| Crystal | Symmetry | Method | Reciprocal of the direction-averaged inverse hole effective mass [m_0] |
|---|---|---|---|
| MgMoO$_{4}$ | #141 | DFT (PBEsol) | 4.036 |